Relaxed structures from a DFT study of a vacancy of Ga next to interstitial H in GaP (F-43m)

They can include metastable forms, forms that only their symmetry keeps from distorting, and reference structures, such as a clean host or a free molecule. Many lattices were held, and may come from another functional. Learned potentials proposed many of the starting structures, and made any amorphous part.

A supercell with the defect (107 Ga, 1 H and 108 P atoms, charge -2), relaxed in r2SCAN:
216
Lattice="0 0 16.3558 0 16.3559 0 -16.3559 0 0" pbc="T T T"
Ga -5.453 -0.002 0.002
Ga -13.624 2.73 0.003
Ga -8.18 2.726 0.002
Ga -2.722 2.73 0.004
Ga -16.337 5.471 0.02
Ga -10.902 5.452 0.012
Ga -5.453 5.454 0.001
Ga -13.629 8.178 0.028
Ga -8.191 8.171 0.012
Ga -2.721 8.185 0.005
Ga -10.924 10.884 0.026
Ga -5.456 10.9 0.006
Ga 0.001 10.905 0.014
Ga -13.637 13.616 0.014
Ga -8.186 13.622 0.008
Ga -2.726 13.627 0.003
Ga -16.354 16.354 0.002
Ga -10.908 16.351 0.006
P -14.991 1.362 1.362
P -9.542 1.36 1.364
P -4.088 1.363 1.363
P -12.271 4.089 1.361
P -6.815 4.089 1.362
P -1.359 4.093 1.363
P -14.988 6.819 1.389
P -9.554 6.823 1.375
P -4.09 6.817 1.362
P -12.274 9.533 1.394
P -6.823 9.541 1.369
P -1.36 9.534 1.365
P -14.984 12.252 1.378
P -9.548 12.26 1.369
P -4.091 12.265 1.365
P -12.267 14.985 1.369
P -6.817 14.99 1.364
P -1.362 14.991 1.364
Ga -16.344 2.736 2.73
Ga -10.902 2.737 2.724
Ga -5.453 2.727 2.726
Ga -8.19 5.452 2.723
Ga -2.716 5.465 2.729
Ga -5.455 8.178 2.731
Ga -8.205 10.884 2.746
Ga -2.713 10.905 2.725
Ga -10.924 13.604 2.746
Ga -5.457 13.623 2.73
Ga 0.001 13.616 2.725
Ga -13.63 16.353 2.731
Ga -8.184 16.351 2.729
Ga -2.724 16.354 2.727
Ga -13.545 5.519 2.773
Ga -10.977 8.108 2.798
Ga -16.284 8.261 2.777
Ga -13.697 10.83 2.801
P -12.268 1.368 4.089
P -6.815 1.361 4.089
P -1.36 1.364 4.087
P -14.973 4.102 4.07
P -9.542 4.09 4.093
P -4.088 4.092 4.086
P -6.823 6.817 4.089
P -1.351 6.835 4.07
P -9.574 9.534 4.096
P -4.085 9.541 4.089
P -12.274 12.236 4.097
P -6.823 12.261 4.089
P -1.36 12.265 4.096
P -14.991 14.986 4.09
P -9.547 14.986 4.089
P -4.091 14.992 4.089
P -12.39 6.921 4.205
P -14.882 9.418 4.212
Ga -8.183 2.731 5.444
Ga -2.73 2.722 5.449
Ga -0.015 5.438 5.419
Ga -10.955 5.523 5.364
Ga -5.458 5.456 5.448
Ga -16.284 10.852 5.369
Ga -2.721 13.624 5.445
Ga -16.353 16.351 5.449
Ga -5.455 16.352 5.45
Ga -13.632 2.742 5.453
Ga -8.207 8.179 5.451
Ga -2.711 8.177 5.453
Ga -10.977 10.832 5.522
Ga -5.455 10.899 5.452
Ga -13.629 13.602 5.452
Ga -8.191 13.618 5.459
Ga -10.909 16.354 5.451
H -14.257 7.562 6.066
P -12.389 9.426 6.709
P -14.991 1.362 6.812
P -9.541 1.363 6.813
P -4.093 1.36 6.815
P -12.249 4.104 6.793
P -6.821 4.093 6.814
P -1.369 4.084 6.81
P -9.57 6.822 6.808
P -4.091 6.818 6.812
P -6.823 9.541 6.813
P -1.351 9.559 6.795
P -14.988 12.241 6.811
P -9.554 12.255 6.807
P -4.09 12.268 6.813
P -12.268 14.986 6.813
P -6.818 14.99 6.813
P -1.36 14.988 6.815
P -15.069 6.742 6.888
Ga -10.955 8.265 8.107
Ga -13.546 10.857 8.11
Ga -8.18 0 8.176
Ga -16.352 2.727 8.174
Ga -10.909 2.738 8.164
Ga -5.456 2.731 8.173
Ga -13.598 5.44 8.19
Ga -8.201 5.473 8.157
Ga -2.726 5.457 8.173
Ga -5.458 8.182 8.174
Ga -0.015 8.211 8.192
Ga -8.19 10.906 8.178
Ga -2.716 10.9 8.165
Ga -16.337 13.61 8.159
Ga -10.902 13.618 8.178
Ga -5.453 13.628 8.176
Ga -13.627 16.351 8.174
Ga -2.722 16.353 8.174
P -12.265 1.366 9.537
P -6.815 1.365 9.54
P -1.362 1.364 9.54
P -14.988 4.085 9.544
P -9.543 4.095 9.535
P -4.089 4.091 9.539
P -12.249 6.837 9.526
P -6.821 6.816 9.537
P -1.368 6.82 9.546
P -9.542 9.537 9.54
P -4.088 9.543 9.537
P -14.973 9.56 9.528
P -12.272 12.269 9.541
P -6.815 12.268 9.541
P -1.359 12.266 9.537
P -14.993 14.989 9.538
P -9.541 14.994 9.541
P -4.088 14.993 9.54
Ga -10.905 0 10.902
Ga -5.452 0 10.902
Ga -13.628 2.723 10.907
Ga -8.183 2.732 10.898
Ga -2.725 2.728 10.902
Ga -16.352 5.456 10.903
Ga -10.909 5.466 10.892
Ga -5.456 5.457 10.899
Ga -13.632 8.177 10.888
Ga -8.183 8.186 10.899
Ga -2.73 8.181 10.908
Ga -16.343 10.9 10.894
Ga -10.903 10.906 10.893
Ga -5.453 10.903 10.902
Ga -13.624 13.627 10.9
Ga -8.18 13.628 10.904
Ga -2.722 13.626 10.9
Ga -16.352 16.353 10.9
P -14.993 1.36 12.27
P -9.541 1.364 12.266
P -4.088 1.364 12.266
P -12.265 4.093 12.264
P -6.815 4.09 12.265
P -1.362 4.09 12.266
P -14.99 6.818 12.268
P -9.541 6.817 12.267
P -4.093 6.815 12.27
P -12.268 9.541 12.262
P -6.815 9.541 12.269
P -1.36 9.543 12.265
P -14.992 12.268 12.268
P -9.542 12.266 12.27
P -4.088 12.267 12.267
P -12.266 14.993 12.27
P -6.815 14.993 12.268
P -1.362 14.993 12.266
Ga -8.181 -0.001 13.631
Ga -2.724 0 13.63
Ga -16.352 2.73 13.633
Ga -10.905 2.728 13.63
Ga -5.452 2.728 13.63
Ga -13.627 5.455 13.634
Ga -8.18 5.454 13.63
Ga -2.722 5.456 13.632
Ga -16.353 8.181 13.635
Ga -10.909 8.179 13.632
Ga -5.455 8.18 13.633
Ga -13.63 10.899 13.633
Ga -8.184 10.901 13.635
Ga -2.724 10.903 13.631
Ga -16.354 13.628 13.632
Ga -10.908 13.624 13.635
Ga -5.453 13.627 13.631
Ga -13.629 16.352 13.633
P -12.266 1.36 14.992
P -6.815 1.362 14.993
P -1.362 1.364 14.993
P -14.993 4.092 14.997
P -9.541 4.089 14.992
P -4.088 4.09 14.992
P -12.268 6.817 14.999
P -6.818 6.817 14.995
P -1.36 6.815 14.997
P -14.991 9.54 15
P -9.547 9.541 15
P -4.091 9.541 14.994
P -12.267 12.261 15
P -6.817 12.266 14.996
P -1.362 12.266 14.994
P -14.991 14.989 14.997
P -9.542 14.99 14.995
P -4.089 14.992 14.993
